First-principles data

Calculations on iron palladium (FePd) (R3̄m) (spins alternating (10-11) planes) with r²SCAN (remark: doubtful: it includes the strain energy of another functional's geometry) yield a total energy with respect to the ferromagnetically initialised solution of 209.1 meV per Fe atom.

Calculations on hexagonal iron monogermanide (P6/mmm) (spins alternating (0001) planes) with r²SCAN (remark: doubtful: it includes the strain energy of another functional's geometry) yield a total energy with respect to the ferromagnetically initialised solution of -6.39 meV per Fe atom.